## HfO2 [#29], Hf-site Ti complexed with Hf-site Zr, charge state -1, total spin 1/2, approximate point group C1
DD-PBE0 on HSE06 geometries results
remark: the electron may be partly the host's own
total spin population on the Hf atoms: 0.01 electrons
total spin population on the O atoms: 0.08 electrons
total spin population on the Ti atoms: 0.91 electrons
total spin population on the Zr atoms: 0.01 electrons

## HfZrO4 [Pc], W on Hf's site next to Y on Zr's site, polar orthorhombic phase, Hf and Zr in alternate (001) planes, charge -1, spin 1, about C1 symmetry
DD-PBE0 on HSE06 geometries results
total spin population on the Hf atoms: 0.03 electrons
total spin population on the O atoms: 0.42 electrons
total spin population on the W atoms: 1.50 electrons
total spin population on the Y atoms: 0.00 electrons
total spin population on the Zr atoms: 0.05 electrons